At the WC level, a (100)-oriented Fe4Co surface (C2/m, #12) (thickness t = 10.5 Å) (remark: doubtful) shows a density of states within about 0.2 eV of the Fermi level of 1.879 states/eV per atom.
At the r²SCAN+SOC level, a (001)-oriented MnP-type RhGe surface (thickness t = 12.9 Å) shows a density of states within about 0.2 eV of the Fermi level of 0.424 states/eV per atom.